Simulation summary

crystal  case  method  remark  result
borosilicate glass with four B to 15 Si (modelled as Si30B8O72)  reaction B-O + H2 → B-H + H-O of one molecule with one B-O bond, at one 1.37 Å bond picked as typical, with the attacked B bonded to 3 O, and the leaving O to 1 B and 1 Si at an angle of 118° to the bond  r2SCAN on r2SCAN+rVV10 geometries  barely checked against measurements; the glass is a bond-switching model; probably about 0.2 eV too low, to judge by coupled cluster on molecules; the attacked bond doesn't fully break  relative TS energy ΔE_TS (w.r.t. the gas-phase reactant and guest-free glass) 2.18 eV; barrier to reaction from the molecule's energetically most favourable state beside the bond 1.54 eV
amorphous silicon nitride with excess silicon and 13 at.% incorporated H (SiN:H, simulated as Si52N56H16)  reaction Si-H + HCl → Si-Cl + H2 of one molecule with one Si-H bond, at one 1.48 Å bond picked as typical, with the attacked Si bonded to 1 H and 3 N, and the leaving H to 1 Si  PBE0-D3(BJ) on r2SCAN+rVV10 geometries  barely checked against measurements; the glass is a bond-switching model; probably about 0.2 eV too low, to judge by coupled cluster on molecules  relative TS energy ΔE_TS (w.r.t. the gas-phase reactant and guest-free glass) 1.32 eV; barrier to reaction from the molecule's energetically most favourable state beside the bond 1.82 eV
amorphous SiO2 of low density  reaction Si-O + NH3 → Si-NH2 + H-O of one molecule with one Si-O bond, at one 1.61 Å bond picked as typical, with the attacked Si bonded to 4 O, and the leaving O to 2 Si at an angle of 146° to the bond  PBE0-D3(BJ) on r2SCAN+rVV10 geometries  barely checked against measurements; the glass is a bond-switching model; probably about 0.2 eV too low, to judge by coupled cluster on molecules  relative TS energy ΔE_TS (w.r.t. the gas-phase reactant and guest-free glass) 1.69 eV
amorphous CaMgSi2O6 network  reaction Ca-O + NH3 → Ca-NH2 + H-O of one molecule with one Ca-O bond, at one 2.38 Å bond picked for a low transition state, with the attacked Ca bonded to 5 O, and the leaving O to 1 Si and 3 Ca at angles of 112°, 118° and 136° to the bond  rev-vdW-DF2 on r2SCAN+rVV10 geometries  barely checked against measurements; a learned potential made the glass; other bonds change too; probably about 0.2 eV too low, to judge by coupled cluster on molecules; the search is unsure in glasses with a metal  relative TS energy ΔE_TS (w.r.t. the gas-phase reactant and guest-free glass) 1.05 eV; barrier to reaction from the molecule's energetically most favourable state beside the bond 0.87 eV
a-C:H network whose H atomic fraction is 36% (represented by C96H54)  reaction C=C + HBr → C(Br)-CH of one molecule with one C=C bond, at one 1.37 Å bond picked for a low product, with the attacked C bonded to 1 H and 2 C, and the double bond's other C to 3 C at angles of 108° and 127° to the bond  rev-vdW-DF2 on r2SCAN+rVV10 geometries  barely checked against measurements; the glass is a bond-switching model; probably about 0.2 eV too low, to judge by coupled cluster on molecules; the highest of 2 saddles  relative TS energy ΔE_TS (w.r.t. the gas-phase reactant and guest-free glass) 1.21 eV
amorphous GeSe2 network  reaction Se-Se + CH3OH → Se-OCH3 + H-Se of one molecule with one Se-Se bond, at one 2.35 Å bond picked as typical, with the attacked Se bonded to 1 Se and 1 Ge, and the leaving Se to 1 Se and 1 Ge at an angle of 100° to the bond  PBE0-D3(BJ) on r2SCAN+rVV10 geometries  barely checked against measurements; a learned potential made the glass; probably about 0.2 eV too low, to judge by coupled cluster on molecules; the highest of 2 saddles  relative TS energy ΔE_TS (w.r.t. the gas-phase reactant and guest-free glass) 2.31 eV; barrier to reaction from the molecule's energetically most favourable state beside the bond 2.79 eV
amorphous SiO2 network averaging 1/6 OH group per Si atom (model stoichiometry Si36O75H6)  reaction Si-O + CH3OH → Si-OCH3 + H-O of one molecule with one Si-O bond, at one 1.61 Å bond picked as typical, with the attacked Si bonded to 4 O, and the leaving O to 2 Si at an angle of 156° to the bond  PBE0-D3(BJ) on r2SCAN+rVV10 geometries  barely checked against measurements; the glass is a bond-switching model; probably about 0.2 eV too low, to judge by coupled cluster on molecules  relative TS energy ΔE_TS (w.r.t. the gas-phase reactant and guest-free glass) 1.64 eV; barrier to reaction from the molecule's energetically most favourable state beside the bond 2.05 eV
amorphous HfSiO4 network  reaction Si-O + H2S → Si-SH + H-O of one molecule with one Si-O bond, at one 1.62 Å bond picked as typical, with the attacked Si bonded to 4 O, and the leaving O to 2 Si at an angle of 138° to the bond  PBE0-D3(BJ) on r2SCAN+rVV10 geometries  barely checked against measurements; a learned potential made the glass; probably about 0.2 eV too low, to judge by coupled cluster on molecules; the search is unsure in glasses with a metal  relative TS energy ΔE_TS (w.r.t. the gas-phase reactant and guest-free glass) 2.45 eV; barrier to reaction from the molecule's energetically most favourable state beside the bond 2.51 eV
borophosphosilicate glass with three B and two P to 14 Si (modelled as Si28B6P4O75)  reaction B-O + H2S → B-SH + H-O of one molecule with one B-O bond, at one 1.36 Å bond picked for a low product, with the attacked B bonded to 3 O, and the leaving O to 1 B and 1 Si at an angle of 149° to the bond  PBE0-D3(BJ) on r2SCAN+rVV10 geometries  barely checked against measurements; the glass is a bond-switching model; probably about 0.2 eV too low, to judge by coupled cluster on molecules  relative TS energy ΔE_TS (w.r.t. the gas-phase reactant and guest-free glass) 1.50 eV; barrier to reaction from the molecule's energetically most favourable state beside the bond 1.84 eV
amorphous GeS2 network  reaction S-S + NH3 → S-NH2 + H-S of one molecule with one S-S bond, at one 2.06 Å bond picked as typical, with the attacked S bonded to 2 S, and the leaving S to 1 S and 1 Ge at an angle of 96° to the bond  PBE0-D3(BJ) on r2SCAN+rVV10 geometries  barely checked against measurements; a learned potential made the glass; probably about 0.2 eV too low, to judge by coupled cluster on molecules  relative TS energy ΔE_TS (w.r.t. the gas-phase reactant and guest-free glass) 1.25 eV; barrier to reaction from the molecule's energetically most favourable state beside the bond 1.66 eV
clean β2(2×4)-reconstructed InAs(001)  reaction PH2C(CH3)3(g) → PHC(CH3)3* + H* (dissociative adsorption) at the two atoms of one dimer (bare As and bare As), the dimer is a top one, 2.96 nm² cell  rev-vdW-DF2//r2SCAN+rVV10  r2SCAN+rVV10 missed its lab check on barriers  relative energy of the transition state (zero = separated reactants) 0.69 eV; activation energy of the reverse reaction starting from an intermediate 1.20 eV
amorphous SiOCN with 11% H (modelled as Si40O40N18C10H14)  reaction Si-C + HBr → Si-Br + H-C of one molecule with one Si-C bond, mean over 3 typical bonds  PBE0-D3(BJ) on r2SCAN+rVV10 geometries  barely checked against measurements; the glass is a bond-switching model; probably about 0.2 eV too low, to judge by coupled cluster on molecules; many such bonds gave no path; at some sites a higher saddle may lie on the way  relative TS energy ΔE_TS (w.r.t. the gas-phase reactant and guest-free glass) 1.86 eV; barrier to reaction from the molecule's energetically most favourable state beside the bond 2.49 eV
phosphosilicate glass with one P to eight Si (modelled as Si32P4O74)  reaction Si-O + H2S → Si-SH + H-O of one molecule with one Si-O bond, at one 1.63 Å bond picked for a low transition state, with the attacked Si bonded to 4 O, and the leaving O to 2 Si at an angle of 127° to the bond  r2SCAN+rVV10  barely checked against measurements; the glass is a bond-switching model; probably about 0.2 eV too low, to judge by coupled cluster on molecules  relative TS energy ΔE_TS (w.r.t. the gas-phase reactant and guest-free glass) 1.02 eV; barrier to reaction from the molecule's energetically most favourable state beside the bond 1.36 eV
amorphous Si4O5N2 network  reaction Si-O + HBr → Si-Br + H-O of one molecule with one Si-O bond, mean over 3 typical bonds  r2SCAN on r2SCAN+rVV10 geometries  barely checked against measurements; a learned potential made the glass; probably about 0.2 eV too low, to judge by coupled cluster on molecules; at some sites the attacked bond doesn't fully break  relative TS energy ΔE_TS (w.r.t. the gas-phase reactant and guest-free glass) 2.61 eV; barrier to reaction from the molecule's energetically most favourable state beside the bond 0.83 eV
amorphous TeO2 network  reaction Te-O + H2O → Te-OH + H-O of one molecule with one Te-O bond, at one 2.13 Å bond picked as typical, with the attacked Te bonded to 4 O, and the leaving O to 2 Te at an angle of 132° to the bond  r2SCAN on r2SCAN+rVV10 geometries  barely checked against measurements; a learned potential made the glass; probably about 0.2 eV too low, to judge by coupled cluster on molecules  relative TS energy ΔE_TS (w.r.t. the gas-phase reactant and guest-free glass) 1.28 eV
amorphous ZrSiO4 network  reaction Si-O + NH3 → Si-NH2 + H-O of one molecule with one Si-O bond, at one 1.68 Å bond picked for a low product, with the attacked Si bonded to 4 O, and the leaving O to 1 Si and 2 Zr at angles of 101° and 129° to the bond  r2SCAN on r2SCAN+rVV10 geometries  barely checked against measurements; a learned potential made the glass; other bonds change too; probably about 0.2 eV too low, to judge by coupled cluster on molecules; the search is unsure in glasses with a metal  relative TS energy ΔE_TS (w.r.t. the gas-phase reactant and guest-free glass) 1.70 eV